Simulation summary

DFT-LDA run on TaMoS3Se (P3m1) (remark: doubtful: it includes the strain energy of another functional's geometry) finished: formation energy = -1.1 eV/atom